## orthorhombic AuAg3Na4Te2Se2 [Fmm2, no. 42]
PBEsol results
average distance between Au and its 12 nearest neighbours: 3.043 Å